Calculated properties

Within RPBE//r2SCAN+rVV10, the reaction HCl(g) → HCl(surface, split or whole) on hydroxylated rutile SnO2(110), with 4.7 terminal OH and 4.7 bridging OH per nm², after adsorbing 3.1 HCl per nm² (1.29 nm² supercell) (remark: not checked against measurements; sensitive to the slab's thickness) is found to have a mean reaction energy (from zero up to this coverage) of -0.62 eV and a mean reaction energy (from 1.6 per nm² up to this coverage) of -0.54 eV.
hydrolytic Si–O bond cleavage in the zirconium silicate cluster Si(OH)₃-OZr(OH)₃ with aqueous H₃O⁺ as the acid (3 additional explicit water molecules, 1 M etchant, associative mechanism) was studied in ωB97M-V/C-PCM//B3LYP-D4 (remark: this method missed its lab check; the change with temperature is unreliable; the metal has fewer neighbors than in many solids, so may react far more easily than its film; the metal may hold too few waters; forms with a further bridge, which can be much lower, were left out), where its log10 of the Eyring rate per bond in s⁻¹ (80 °C, 1 mol/L of etchant) equals 1.1 and its log10 of the Eyring rate per bond in s⁻¹ (160 °C, 1 mol/L of etchant) equals 3.1.
Within r2SCAN with HSE06 band edges, an interstitial Mn atom (Mnᵢ) in 4H-SiC (P6₃mc, no. 186) (dopant-favourable growth limit, μ_Mn − μ_Mn(elemental) = -0.39 eV) (remark: a lower state may be missing; an unsure finite-size correction; not checked against measurements) is found to have a formation energy with Fermi level at valence band top (charge +4) of 3.50 eV and a formation energy with Fermi level at valence band top (charge +3) of 2.94 eV.
a single Mo atom adsorbed on TiN(111) with a complete O overlayer at the bulk-continuation N sites was studied in rev-vdW-DF2 (remark: the same calculation in r2SCAN+rVV10 missed its lab check on metal adatoms; an idealized termination), where its adsorption energy from the free atom (negative if bound) equals -3.726 eV.
Within PBEsol on HSE06 geometries, the H-H pair (Hᵢ–Hᵢ) in m-ZrO₂ (charge -1, spin 1/2, about C1 symmetry, nucleus: Zr with 7 O at 2.08 to 2.26 Å, 3.24 Å from the atom with the most spin) (remark: not checked against measurements; this charge is never the stable one) is found to have a quadrupole coupling eQVzz/h of ⁹¹Zr of -14.1 MHz.
layered hexagonal (held flat) AlN with Li on 4.17% of the cation sites and V on 4.17% of the cation sites (stress-free, one quasi-random Al44Li2V2N48 cell) was studied in DFT (PBEsol) (remark: the same calculation in HSE06 missed its lab check), where its calculated band gap (counting any defect levels) equals 0.41 eV.
an isolated La⁰–Ta⁰ atom pair (lowest state found, referenced to the free atoms) was studied in scalar-relativistic MP2 (remark: not checked against measurements; lacks spin-orbit coupling, which matters here), where its interaction energy (1.1 Å apart) equals 192.0 eV, its interaction energy (1.2 Å apart) equals 123.6 eV, its interaction energy (1.3 Å apart) equals 79.01 eV, its interaction energy (1.4 Å apart) equals 50.21 eV, its interaction energy (1.5 Å apart) equals 30.69 eV and its interaction energy (2 Å apart) equals -1.462 eV.
Within r2SCAN+rVV10, the reaction AlCl3(g) → AlCl2* + Cl* (dissociative adsorption; AlCl2 goes to the N atom and Cl to the Al atom) at two bonded surface atoms (bare Al and bare N) on clean AlN (10-10) facet (1.23 nm² supercell) (remark: not checked against measurements) is found to have an adsorption energy before reaction (negative if bound) of -4.28 eV and a reaction energy (from the separated reactants to the product) of -4.38 eV.
An O atom (bonded to 3 In and 1 Ga; 2.72 Å from the defect) at an O vacancy holding one H (charge -1; as H on metal; the missing O was bonded to 1 In, 1 Ga and 2 Zn; nearest metals Ga at 1.2 Å, Ga at 1.7 Å, Ga at 2.8 Å, Zn at 3.0 Å and In at 3.3 Å) in a-InGaZnO₄ (cooling rate 3 K/ps) was studied in HSE06 on r2SCAN geometries (remark: such values missed their lab check; a learned potential made the glass; it may ionize in a larger cell; metals trap two of the electrons, and in HSE06 such forms are almost never as stable as charge +1; the sign means little, as η is near 1), where its quadrupole coupling C_Q of ¹⁷O equals 2.02 MHz.
Ti₂SnC MAX phase was studied in RPBE + Boltzmann transport (remark: the same calculation in r2SCAN missed its lab check), where its electron mean free path at 295 K, as ρλ over the phonon-limited resistivity (along a) equals 8.89 nm, its electron mean free path at 295 K, as ρλ over the phonon-limited resistivity (along c) equals 9.30 nm, its current-weighted electron mean free path at 295 K (along a) equals 9.52 nm and its current-weighted electron mean free path at 295 K (along c) equals 9.75 nm.
Brittle cleavage along a (111) sheet of Mo solutes occupying Cu lattice sites in Cu (Fm-3m, no. 225) (molybdenum sheet concentration 4.52/nm², equivalent to 1 in every 4 primitive planar cells, neutral supercell, split at an interlayer distance of 2.06 Å) was studied in DFT (r2SCAN), where its largest atomic magnetic moment (at a rigid opening of 2.2 Å) equals 1.76 μB and its largest atomic magnetic moment (rigidly separated, far apart) equals 1.75 μB.
In-site P in free-standing InSe single layer was studied in hybrid DFT (HSE06), where its most stable charge with Fermi level in mid gap equals 0.00 e, its highest stable charge equals 2 e and its lowest stable charge equals 0.00 e.
CH₃CH(CH₂)CH₃ adsorbed on the Al-terminated (110) surface of γ-TiAl was studied in r2SCAN+rVV10//rev-vdW-DF2 (remark: the same calculation in rev-vdW-DF2 missed its lab check; the slab's lower magnetic state isn't used), where its formation energy (against CH4(g) and H2(g)) equals 2.71 eV.
Al(N(CH3)2)2Cl adsorbed on Al-terminated Al3Ta(110) was studied in detailed balance with unit sticking on rev-vdW-DF2 (remark: this method missed its lab check on binding energies), where its log10 of the desorption rate constant in s⁻¹ (200 °C) equals -12.4, its log10 of the desorption rate constant in s⁻¹ (300 °C) equals -6.8 and its log10 of the desorption rate constant in s⁻¹ (400 °C) equals -2.8.
The reaction MoF6 → MoF4* + F* + F* (in which further bonds part too) on TiC(100) (clean surface) (supercell area 1.21 nm², p_gas = 10 Pa) was studied in transition-state theory on rev-vdW-DF2//r2SCAN+rVV10 (remark: this method missed its lab check on sticking probabilities; a lower path may exist; other bonds change too; the saddle covers only part of the step; the saddle may be that of another motion), where its log10 of the reverse rate constant in s⁻¹ (250 °C) equals 6.8 and its log10 of the reaction probability per collision (250 °C) equals 0.0.
the first intermediate in the aqueous cleavage of the Si-O bond of Si(OH)2F-OSi(OH)3 (a cluster model of SiO2) by water (helped by NH4⁺) (3 further explicit waters, etchant at 1 mol/L, associative path; at this point: adduct) was studied in B3LYP-D4/C-PCM, where its Si-O distance (bond to the leaving group) equals 1.639 Å.